Simulation summary

MgNa3NbO5 (P-1)
functional: r²SCAN
V/N: 11 A^3/atom